First-principles data

We ran r2SCAN ΔSCF on r2SCAN+rVV10 geometries on an O atom (in C4CrO4; bonded to C; O-C 1.15 Å; one of 3 alike) of reacted Cr(CO)6 (split into C4CrO4 (on Ir) and 2 × CO (on Ir)) on adsorbate-free Ir(111) (adsorbate coverage of 0.98 per nm²) (remark: its lab check passed, but had no case like this; other products may be lower) and found that its binding energy E_b of the oxygen 1s level with respect to the Fermi energy after calibration to one experimental line is 531.72 eV.
We ran RPBE on rescaled r2SCAN geometries on sulfur hopping between interstitial positions in Mo (molybdenum) (Im-3m, no. 229) (remark: not checked against measurements; the barrier differs much at the rougher settings that chose the path) and found that its activation barrier for 3D migration neglecting zero-point vibrational energy is 0.23 eV and its migration energy E_m for three-dimensional diffusion including r2SCAN ZPE is 0.21 eV.